DFT results

With r²SCAN+rVV10, we obtain for a short-circuited Ru(0001)/ZrO$_2$(001)/Ru(0001) capacitor with a polar Pca2_1 film (8 cation planes thick, hcp Ru strained to fit the film, abrupt single-domain model, polarization counted from cubic fluorite, polarized from bottom to top, with one O moved from the film's outermost layer into the electrode at the bottom interface, one per 80 Å², neutral cell, planes counted from the interface that the polarization points away from) (remark: not checked against measurements; the electrode is strained by up to 5.5%) a band shift due to the defect at cation plane 1, relative to E$_F$ of -0.07 eV, a band shift due to the defect at cation plane 2, relative to E$_F$ of -0.13 eV, a band shift due to the defect at cation plane 3, relative to E$_F$ of -0.13 eV, a band shift due to the defect at cation plane 4, relative to E$_F$ of -0.10 eV, a band shift due to the defect at cation plane 5, relative to E$_F$ of -0.08 eV and a band shift due to the defect at cation plane 6, relative to E$_F$ of -0.05 eV.

With r²SCAN+rVV10, we obtain for a wurtzite-phase AlN (0001) layer between two grounded O-terminated RuO$_2$ (101) contacts (8 cation planes thick, rutile RuO2 strained to fit the film, single domain, polarized from bottom to top, with one N vacancy in the outermost layer at the top interface, one per 50 Å², neutral cell, planes counted from the interface that the polarization points away from) (remark: not checked against measurements; an electrode reconstructed) a band shift due to the defect at cation plane 1, relative to E$_F$ of -0.04 eV, a band shift due to the defect at cation plane 2, relative to E$_F$ of -0.09 eV, a band shift due to the defect at cation plane 3, relative to E$_F$ of -0.15 eV, a band shift due to the defect at cation plane 4, relative to E$_F$ of -0.21 eV, a band shift due to the defect at cation plane 5, relative to E$_F$ of -0.27 eV and a band shift due to the defect at cation plane 6, relative to E$_F$ of -0.33 eV.